According to rev-vdW-DF2, Ga in place of one Mo atom 0.7 Å below the Mo(111) surface has a Ga height above the topmost atoms of the clean surface of -0.57 Å, a shift of Ga from its lattice site of 0.16 Å, a distance from the gallium atom to its nearest molybdenum neighbor of 2.69 Å, an AIM atomic charge q_Ga of -0.31 e and a maximum host-atom displacement of 0.07 Å.

At the rev-vdW-DF2 level, the Si-terminated TaSi2(10-12) surface with one Si atom at 0.4 Å depth replaced by Ga shows a Ga height above the topmost atoms of the clean surface of -0.18 Å, a shift of Ga from its lattice site of 0.20 Å, a distance from the gallium atom to its nearest silicon neighbor of 2.61 Å, a distance from the gallium atom to its nearest tantalum neighbor of 2.80 Å, an AIM atomic charge q_Ga of -0.11 e and a maximum host-atom displacement of 0.06 Å.

According to rev-vdW-DF2, a single Ga_Si defect in the first atomic layer of Co/Si-terminated CoSi(100) has a Ga height above the topmost atoms of the clean surface of 0.21 Å, a shift of Ga from its lattice site of 0.21 Å, a distance from the gallium atom to its nearest cobalt neighbor of 2.42 Å, a distance from the gallium atom to its nearest silicon neighbor of 2.70 Å, an AIM atomic charge q_Ga of 0.25 e and a maximum host-atom displacement of 0.08 Å.

According to rev-vdW-DF2, Ga in place of one Si atom 2.7 Å below the Si-terminated hexagonal MoSi2(10-11) surface has a Ga height above the topmost atoms of the clean surface of -2.74 Å, a shift of Ga from its lattice site of 0.02 Å, a distance from the gallium atom to its nearest molybdenum neighbor of 2.58 Å, a distance from the gallium atom to its nearest silicon neighbor of 2.58 Å, an AIM atomic charge q_Ga of 0.06 e and a maximum host-atom displacement of 0.06 Å.

At the rev-vdW-DF2 level, a single substitutional Ga impurity in the surface plane of Ir(111) shows a Ga height above the topmost atoms of the clean surface of 0.23 Å, a shift of Ga from its lattice site of 0.23 Å, a distance from the gallium atom to its nearest iridium neighbor of 2.77 Å, an AIM atomic charge q_Ga of 0.59 e and a maximum host-atom displacement of 0.03 Å.

According to rev-vdW-DF2, one Ga atom filling a monovacancy 2.2 Å beneath the W(110) surface has a Ga height above the topmost atoms of the clean surface of -2.17 Å, a shift of Ga from its lattice site of 0.01 Å, a distance from the gallium atom to its nearest tungsten neighbor of 2.75 Å, an AIM atomic charge q_Ga of 0.02 e and a maximum host-atom displacement of 0.07 Å.

According to rev-vdW-DF2, a single Ga_Al defect in the first atomic layer of RuAl(110) (Al/Ru termination) has a Ga height above the topmost atoms of the clean surface of 0.11 Å, a shift of Ga from its lattice site of 0.11 Å, a distance from the gallium atom to its nearest ruthenium neighbor of 2.59 Å, a distance from the gallium atom to its nearest aluminum neighbor of 3.02 Å, an AIM atomic charge q_Ga of 0.26 e and a maximum host-atom displacement of 0.02 Å.

According to rev-vdW-DF2, one Ga atom filling a monovacancy 4.6 Å beneath the Pt(111) surface has a Ga height above the topmost atoms of the clean surface of -4.56 Å, a shift of Ga from its lattice site of 0.02 Å, a distance from the gallium atom to its nearest platinum neighbor of 2.72 Å, an AIM atomic charge q_Ga of 0.94 e and a maximum host-atom displacement of 0.06 Å.

At the rev-vdW-DF2 level, one Ga atom filling a monovacancy 4.2 Å beneath the Ru(0001) surface shows a Ga height above the topmost atoms of the clean surface of -4.21 Å, a shift of Ga from its lattice site of 0.02 Å, a distance from the gallium atom to its nearest ruthenium neighbor of 2.67 Å, an AIM atomic charge q_Ga of 0.38 e and a maximum host-atom displacement of 0.04 Å.